DFT results

We ran AM05 on MgIn2 in I4/mmm and found that its near-Fermi-level density of states (DOS, window half-width ≈ 0.4 eV) is 0.433 states/eV per atom.